La2MgIr4Si3 in P-4m2, #115; r2SCAN; modulus of elasticity in shear 48.4 GPa; modulus of elasticity in tension 132 GPa; Poisson coefficient 0.36; density ρ 10.6 g/cm^3; K 158 GPa; elastic anisotropy index Aᵁ 1.1